[PBEsol] SmTl (space group Pm-3m), (110) surface, 8.2 Å film (remark: doubtful: the cells may differ in a second way, such as a distortion that only some of them made, so their differences needn't come from the stated change): surface energy = 0.7 J/m^2
[PET-MAD-S 1.6 (machine-learned potential)] monoclinic ZrTiTe₃(010) surface (space group P2₁/m), 5.7 Å slab: surface energy = 0.6 J/m^2
[PBEsol] tetragonal Ir₃Si(101) surface (space group I4/mcm), 8.7 Å slab: surface energy = 2.6 J/m^2
[r2SCAN+rVV10] HfNiGe2 (space group Pmn21), (100) surface, 5.8 Å film (remark: doubtful: it includes the strain energy of another functional's geometry): surface energy = 1.6 J/m^2
[PBEsol] trigonal TaMoSi₂C₄(112̄0) surface (space group P3m1), 7.8 Å slab: surface energy = 2.3 J/m^2
[PBEsol] orthorhombic Fe₂Ni(001) surface (space group Pnma), 11.3 Å slab: surface energy = 2.7 J/m^2
[PET-OMat-S (machine-learned potential)] tetragonal CsLiCdTe₂(100) surface (space group I4̄m2), 6.9 Å slab: surface energy = 0.3 J/m^2
[r²SCAN] La2AsTe (space group R-3m), (10-10) surface, 11.4 Å film: surface energy = 1.1 J/m^2
[HSE06] rhombohedral Sc₄Zn₃Al(112̄0) surface (space group R3̄m), 9.4 Å slab (remark: doubtful: it includes the strain energy of another functional's geometry): surface energy = 1.5 J/m^2
[LDA] Ag2SiSe3 (space group Cmc21), (100) surface, 12.0 Å film (remark: doubtful: it includes the strain energy of another functional's geometry): surface energy = 0.2 J/m^2
[LDA] hexagonal Zr₃Pt₂PdZn₃(101̄0) surface (space group P6̄2m), 6.2 Å slab (remark: doubtful: it includes the strain energy of another functional's geometry): surface energy = 2.5 J/m^2
[HSE06] tetragonal RuCo₂CuAl₄(100) surface (space group I4/mmm), 3.9 Å slab (remark: doubtful: it includes the strain energy of another functional's geometry): surface energy = 1.5 J/m^2
[HSEsol] monoclinic Mg₂Cr₂O₇(110) surface (space group C2/m), 4.9 Å slab (remark: doubtful: it includes the strain energy of another functional's geometry): surface energy = 0.6 J/m^2
[BEEF-vdW] tetragonal Ta₅Rh₄Pt(101) surface (space group P4/mmm), 11.2 Å slab (remark: doubtful: it includes the strain energy of another functional's geometry): surface energy = 2.6 J/m^2
[CHGNet 0.3.0 (machine-learned potential)] orthorhombic Rh₂O₃(100) surface (space group Pbcn), 10.8 Å slab: surface energy = 0.6 J/m^2
[LDA] Au8Ge (space group I4/mmm), (110) surface, 12.3 Å film (remark: doubtful: it includes the strain energy of another functional's geometry): surface energy = 1.6 J/m^2